[r2SCAN] Cs2TlAlCl6 [Fm-3m, no. 225], (111) in-plane biaxial strain of +0.75% (remark: doubtful): electron effective mass m* = 0.46 m₀
[SOGGA] Ir6CoNi [C2/m, no. 12], all spins aligned parallel: calculated E_gap = 0.0 eV
[PET-OMat-S (machine-learned potential)] ordered Ta0.5Nb0.5Zn2Tl [P4/mmm, no. 123], (110) in-plane biaxial strain of +0.5%: atomic volume = 18 Å3/atom
[PET-OMat-S (machine-learned potential)] TiTaCo2Al4 [Pmm2, no. 25]: Hill-averaged shear modulus GH = 57.26 GPa, Hill-averaged Young's modulus = 151.1 GPa, ν (Hill average) = 0.319, longitudinal sound speed in the polycrystalline material = 5.726 km/s, polycrystalline transverse sound velocity = 2.950 km/s, Debye temperature from elastic constants = 404.8 K